When Mo2SiO5 (space group C2/m) (no spin) is calculated with r2SCAN, the energy of formation is -2.2 eV per atom.
We ran r2SCAN+rVV10 on Pt3P4 (space group Cc) and found that its density is 10.76 g/cm³, its energy above competing phases is 50 meV/atom, its cohesive energy is 5.31 eV/atom and its states at Fermi level is 0.10 per eV per atom.
We ran r2SCAN on MoO5Tc (space group C2/c) and found that its density is 4.42 g/cm³, its energy above competing phases is 74 meV/atom and its cohesive energy is 5.55 eV/atom.
When CrMo2V (space group Cmme) is calculated with r2SCAN, the energy of formation is -0.1 eV per atom.
We ran r2SCAN on RuSiTi2 (space group F-43m) and found that its volume is 14 Å³ per atom.
When BiIn3Te6 (space group P2_1/m) is calculated with r2SCAN+rVV10, the density is 5.99 g/cm³ and the energy above competing phases is 22 meV/atom.
We ran r2SCAN on B2Os5Sc2Ta (space group P4/mbm) and found that its bulk modulus is 272 GPa.
We ran r2SCAN+rVV10 on As3InPd3 (space group Cm) and found that its energy of formation is -0.3 eV per atom.